## orthorhombic zinc beryllium selenide (ZnBeSe₂) (Pna2₁)
r2SCAN meta-GGA results
density: 4.88 g/cc
formation energy with respect to competing phases: 13 meV/atom
atomization energy per atom: 3.46 eV per atom

## monoclinic La₂SiTe₂ (P2₁/m)
r2SCAN meta-GGA results
density: 5.57 g/cc
formation energy with respect to competing phases: 164 meV/atom
atomization energy per atom: 4.80 eV per atom
density of states at the Fermi energy: 0.28 per eV per atom

## trigonal AlBPN(011̄3) slab (P3m1)
r2SCAN meta-GGA results
surface formation energy: 1.7 J m-2

## triclinic Bi₃HfTiTa₁₁O₃₆ (P1)
r2SCANh results
theoretical VBM–CBM gap: 4.1 eV